First-principles data

Ge₄NiPt₃Ti₄ in R3m by DFT (LDA) → calculated largest eigenvalue gap in the neighborhood of the Fermi level 0.831 eV, calculated electronic gap between occupied and empty levels 0.831 eV
C₂MgMnO₆ in R3̄, Cu incorporated on the Mn sublattice, 1 in 4 by PBEsol+SOC (remark: doubtful: the moment doesn't fit the electron count, so bands are partly filled on this k-mesh) → calculated largest eigenvalue gap in the neighborhood of the Fermi level 2.201 eV, calculated electronic gap between occupied and empty levels 0.000 eV
potassium tetrafluoropalladate(II) (K₂PdF₄) in P4/mmm, Cl incorporated on the F sublattice, 1 in 16 by DD-r2SCANH → calculated largest eigenvalue gap in the neighborhood of the Fermi level 7.233 eV, calculated electronic gap between occupied and empty levels 7.233 eV
BaCdS₂ in Pnma by DD-PBE0 → calculated largest eigenvalue gap in the neighborhood of the Fermi level 2.899 eV, calculated electronic gap between occupied and empty levels 2.899 eV
Ga4Al3As7 in Imm2, Si substituting for As (site 4 of 7), 1 in 14 by SOGGA → calculated largest eigenvalue gap in the neighborhood of the Fermi level 0.822 eV, calculated electronic gap between occupied and empty levels 0.000 eV
zinc-blende magnesium selenide, Bi incorporated on the Se sublattice, 1 in 27 by DFT-HSE06 → calculated largest eigenvalue gap in the neighborhood of the Fermi level 1.299 eV, net spin magnetization integrated over the cell 1 μ_B, maximum local spin moment 0.343 μ_B [experiment: undoped MgSe (zincblende, F-43m): band gap 4.0 eV]
CoCu₂O₅Si in C2/m, neutral antisite Si on the Co sublattice, 36-atom cell by DFT-HSE06 → calculated largest eigenvalue gap in the neighborhood of the Fermi level 0.409 eV, calculated electronic gap between occupied and empty levels 0.096 eV, net spin magnetization integrated over the cell 15 μ_B, maximum local spin moment 2.699 μ_B
Ba3Sn2O7 in I4/mmm, V substituting for Sn, 1 in 4 by r2SCAN+rVV10 → calculated largest eigenvalue gap in the neighborhood of the Fermi level 1.311 eV, calculated electronic gap between occupied and empty levels 0.873 eV